Simulation summary

With MVS, we obtain for neutral H_i in trigonal CuF6MgNa in P312 (supercell size: 27 atoms) a total magnetization of the cell of 5 μB and a maximum atom-resolved spin moment of 1.164 μB.
With DD-RSH-CAM, we obtain for a neutral S interstitial in CuHgSI in Pna21 (32-atom cell) a theoretical maximum bandgap in the neighbourhood of the Fermi energy of 2.033 eV and a theoretical E_LUMO − E_HOMO of 2.033 eV.
Calculations on W substituting for Ti (7-fold site) in Ti5Se4 in I4/m (1 in 15) with DFT-PBEsol yield a ΔE_sub of 1.83 eV.
Calculations on hexagonal BaBiLi (11-20) in P6_3/mmc (t_film = 12.4 Å) with DFT-HSE06 yield a mean nearest-neighbour distance of 3.035 Å, a slab thickness d between the centres of the outermost atoms of 10.02 Å and a smallest interatomic separation of 2.684 Å.
With DFT-r2SCAN, we obtain for tetragonal AsIn3PSb in P-4m2 a theoretical E_LUMO − E_HOMO of 0.068 eV.
With DFT-r2SCAN, we obtain for cubic CrIr3 in Pm-3m a cell parameter a of 3.807 Å, a volumetric mass density of 18.92 g/cm3, a mean nearest-neighbour distance of 2.692 Å and an average distance between Ir and its 12 nearest neighbours of 2.692 Å. In the lab, it shows a = 3.801 Å (α', ordered Cu3Au type).
Calculations on a 2D form of triclinic Re2STe3 in P-1 (2 layers thick) with vdW-DF yield a valence band maximum below the vacuum level of 4.80 eV.
Calculations on Cu_Ti in B11 AuTi (1 out of 16) with vdW-DF-C09 (remark: doubtful: it includes the strain energy of another functional's geometry) yield a ΔE_sub of 1.69 eV.